Within r2SCAN with HSE06 band edges, K on Ba's site in Ba2CaTeO6 in Fm-3m (remark: further charges may be stable) is found to have a (0/−) thermodynamic transition level above the valence band edge of 0.82 eV and a (0/−) thermodynamic transition level below the conduction band edge of 4.40 eV.
Within r2SCAN with HSE06 band edges, a vacancy on the O sublattice (VO) in Y4Hf3O12 in P-1, #2 (2i site at (0.33, 0.42, 0.53)) (remark: further charges may be stable) is found to have a (2+/+) thermodynamic transition level above the valence band edge of 3.83 eV, a (2+/+) thermodynamic transition level below the conduction band edge of 2.29 eV, a (+/0) thermodynamic transition level above the valence band edge of 4.23 eV and a (+/0) thermodynamic transition level below the conduction band edge of 1.89 eV.
A Sb-on-Li antisite (SbLi) in lithium orthoantimonate in P2/c, #13 (2e position (0, 0.07, 0.25), grown under conditions most conducive to this defect) was studied in r2SCAN with HSE06 band edges (remark: further charges may be stable), where its formation energy for E_F in the middle of the band gap equals 1.36 eV.
Within r2SCAN+rVV10, LaFeP in P4/nmm, #129 is found to have a single-layer strain on separation from the parent crystal of -0.3 %, a bulk interlayer spacing of 8.37 angstrom and a minimum interlayer atom–atom distance of 4.42 angstrom.
Within HSE06 hybrid DFT, Bi on Si's site next to interstitial Ni in diamond cubic Si in Fd-3m is found to have a pair binding energy (Fermi energy at the valence band edge, energy released on pairing) of -0.20 eV, a pair binding energy (Fermi energy at mid-gap, energy released on pairing) of -0.20 eV, a pair binding energy (Fermi energy at the conduction band edge, energy released on pairing) of -0.14 eV and a pair binding energy (neutral pair from neutral constituents, energy released on pairing) of -0.14 eV.
A F-for-S substitution (FS) in LaGaOS2 in Pbcm, #57 (4d site at (0.34, 0.51, 0.25)) was studied in r2SCAN with HSE06 band edges, where its emission bandwidth at 300 K for hole capture by a center of charge -1 equals 0.56 eV.
Within HSE06 hybrid DFT, a (010)-oriented strontium thiogallate surface in Fddd, #70 (S termination above Ga, from the bulk band edges) is found to have an electron affinity χ of 3.32 eV.
Gd on Sr's site in Sr3GaN3 in P63/m was studied in r2SCAN with HSE06 band edges (remark: 4f levels left out), where its (+/0) thermodynamic transition level above the valence band edge equals 1.41 eV and its (+/0) thermodynamic transition level below the conduction band edge equals 0.02 eV.
Within r2SCAN+rVV10, PdTe4 in Pmna, #53 is found to have a geometric thickness of one layer (without vdW radii) of 4.14 angstrom, a bulk interlayer spacing of 7.01 angstrom and a minimum interlayer atom–atom distance of 3.50 angstrom.
Within r2SCAN meta-GGA, the (100) surface of Sc5CP2 in Pbam (ending in Sc over Sc and P) is found to have an outward relaxation of surface Sc atoms relative to the slab center of -0.07 angstrom.
The Cl-Hf pair (ClO–HfZr) in monoclinic zirconia was studied in HSE06 hybrid DFT, where its metastable (2+/+) thermodynamic transition level above the valence band edge equals 0.37 eV and its metastable (2+/+) thermodynamic transition level below the conduction band edge equals 4.83 eV.
Se vacancy in CdSc2Se4 in Fd-3m was studied in DD-RSH-CAM (remark: further charges may be stable), where its (2+/0) thermodynamic transition level above the valence band edge equals 1.42 eV and its (2+/0) thermodynamic transition level below the conduction band edge equals 0.28 eV.
Within r2SCAN meta-GGA, the (10-10) surface of Zr6MnSe2 in P-62m (ending in Zr over Se, Zr and Zr2Mn) is found to have an outward relaxation of surface Zr atoms relative to the slab center of -0.32 angstrom.
Within HSE06 hybrid DFT, the S-Li pair (S_O–Li_i) in β-gallium oxide in C2/m, #12 (remark: S_O–Li_i(+5) may not be converged; S_O(+4) may not be converged; the host may rearrange around S_O(+4)) is found to have a pair binding energy (S_O^{••••} + Li_i^{•} ⇌ (S_O–Li_i)^{•••••}, energy released on pairing) of -1.05 eV.
a (100)-oriented Ga2SnO4 surface in Ama2, #40 (SnO termination above O, from the bulk band edges) was studied in r2SCAN meta-GGA, where its electron affinity χ equals 2.97 eV.
Within r2SCAN with HSE06 band edges, Te vacancy in BaMgTe2O7 in Ama2 (site 4b at 0.25 0.43 0.26) (remark: further charges may be stable) is found to have a (3+/2+) thermodynamic transition level above the valence band edge of 0.50 eV, a (3+/2+) thermodynamic transition level below the conduction band edge of 3.31 eV, a (2+/+) thermodynamic transition level above the valence band edge of 0.59 eV, a (2+/+) thermodynamic transition level below the conduction band edge of 3.22 eV, a (+/0) thermodynamic transition level above the valence band edge of 1.67 eV and a (+/0) thermodynamic transition level below the conduction band edge of 2.15 eV.
An As-for-Se substitution (AsSe) in NaDySe2 in R-3m, #166 was studied in r2SCAN+rVV10 with HSE06 band edges (remark: further charges may be stable), where its number of unpaired electrons per defect of charge 0 equals 1 and its number of unpaired electrons per defect of charge -1 equals 0.00.
Within r2SCAN+rVV10, a random alloy of ZnSn0.375Si0.625As2 in I-42d is found to have a cell volume per atom of 22.6 Å^3/atom.
a (10-1)-oriented strontium gallate surface in P2_1/c, #14 (half a layer of Sr termination above 2 O) was studied in r2SCAN meta-GGA, where its E_surf equals 1.04 J/m^2.
Within r2SCAN meta-GGA, a (101)-oriented YSi3 surface in I4/mmm, #139 (half a layer of Si termination above Y) is found to have a mean of the two principal surface stresses (tension positive) of 1.8 N/m.
Within r2SCAN with HSE06 band edges, a Mo interstitial (Mo_i) in La2MoO6 in I4_1/acd, #142 is found to have a number of unpaired electrons per defect of charge +6 of 0.00, a number of unpaired electrons per defect of charge +4 of 2, a number of unpaired electrons per defect of charge +3 of 1, a number of unpaired electrons per defect of charge +2 of 0.00, a number of unpaired electrons per defect of charge +1 of 1 and a number of unpaired electrons per defect of charge 0 of 0.00.
A Co-for-Mg substitution (CoMg) in Cu2MgSiS4 in Pmn2_1, #31 was studied in r2SCAN with HSE06 band edges, where its emission bandwidth at 300 K for hole capture by a center of charge -1 equals 0.25 eV.
A random alloy of Mg0.75Cr0.25S in Fm-3m was studied in r2SCAN meta-GGA, where its average sphere-integrated spin moment magnitude per Cr atom equals 3.46 Bohr magnetons.
A vacancy on the Te sublattice (VTe) in bodieite (Bi2(SO4)(TeO3)2) was studied in r2SCAN with HSE06 band edges (remark: further charges may be stable), where its (2+/+) thermodynamic transition level above the valence band edge equals 0.97 eV, its (2+/+) thermodynamic transition level below the conduction band edge equals 3.97 eV, its (+/0) thermodynamic transition level above the valence band edge equals 1.52 eV, its (+/0) thermodynamic transition level below the conduction band edge equals 3.42 eV, its (0/4−) thermodynamic transition level above the valence band edge equals 2.25 eV and its (0/4−) thermodynamic transition level below the conduction band edge equals 2.69 eV.